formula	symmetry	method	states at Fermi level with spin-orbit coupling [per eV per atom]
orthorhombic KMnUS3	Cmcm, #63	r²SCAN	0.22
monoclinic K3Pu2ZrS6	C2/m, #12	r2SCAN+rVV10	0.39